DFT results

Task: estimate the optB88-vdW result for monoclinic InGaAl5PAs6 [Cm, monoclinic].
Answer: energy of mixing from In2Al5PAs6 and Ga2Al5PAs6 in the P1 structure 1.992 meV/atom